Simulation summary

Calculations on ScAlSe2Te (Imm2) with HISS yield a volume per atom of 25.4 A^3/atom.

Calculations on a neutral As vacancy in a sheet of Sb3AsS6 (40-atom cell, from the pure elements) with r²SCAN (remark: doubtful: it includes the strain energy of another functional's geometry) yield a ΔEf of 1.30 eV.

With PET-OMat-S (machine-learned potential), we obtain for double perovskite La2FeCoO6 (R-3) (remark: doubtful: the cell and its end members may not have kept one structure) a mixing energy relative to LaCoO3 and LaFeO3 in the R-3c structure of -16.93 meV/atom.

Calculations on the (0001) surface of Rh2In3 (P-3m1) (16.4 Å film) with TASK yield a density of electronic states g(E) within roughly 0.2 eV on either side of the Fermi level of 0.433 states/eV per atom.

Calculations on the GaAl4P4As(100) surface (Imm2) (7.8 Å film) with DFT-LDA (remark: doubtful: it includes the strain energy of another functional's geometry) yield a specific surface energy of 1.02 J m⁻².

Calculations on S-site I (site 6 of 6) in Mo3ReS6Te2 (P1) (1 in 12) with PET-OMAD-S (machine-learned potential) (remark: doubtful: it includes the strain energy of another functional's geometry) yield a substitution energy of 1.48 eV.

Calculations on the fluorite-type PtSn2(311) surface (5.8 Å film) with r2SCAN+rVV10 yield a density of electronic states g(E) within roughly 0.2 eV on either side of the Fermi level of 0.428 states/eV per atom.

Calculations on Se-site I (site 1 of 6) in Cs2ZnP2Se6 (P-1) (1 in 24) with GGA-PBEsol yield a unit-cell parameter a of 7.682 Å, a b of 7.652 Å, a lattice constant c of 12.53 Å, a mean separation between the doped site and its nearest neighbour (NN) of 2.953 Å and a change in average atomic volume of 0.950 %.